{"compound": "GeSi3", "space_group": "P-4m2, tetragonal", "system": "molybdenum interstitial, an ordered alloy", "method": "DFT (r2SCAN)", "minimum Mo–Si interatomic distance in charge state 0 [Å]": 2.43}
{"compound": "c-silicon", "system": "molybdenum interstitial", "method": "DD-RSH-CAM", "minimum Mo–Si interatomic distance in charge state +1 [Å]": 2.40, "minimum Mo–Si interatomic distance in charge state 0 [Å]": 2.40}